DFT results

GGA-PBEsol predicts that Hf2Zr3TiN6 (space group Cm) (+1.5% biaxial strain in the (001) plane, other dimensions held) has a density of states N(E) averaged over approximately E$_{F}$ ± 0.4 eV of 0.361 states/eV per atom, a ΔE vs. the undeformed cell of 9.867 meV atom⁻¹ and a mean biaxial stress (tension positive) of 9.238 GPa.
r2SCAN+SOC predicts that ordered Sn$_{0.5}$Ge$_{0.4}$Si$_{0.1}$ (space group R3m) (remark: doubtful: it includes the strain energy of another functional's geometry) has a formation enthalpy of 0.09 eV atom⁻¹.